Computed values

tetragonal ZrCoNiSi2 (I-4m2), +2% axial strain along [001] at fixed cross-section by r2SCAN meta-GGA -> magnetic moment 0.3 μB/atom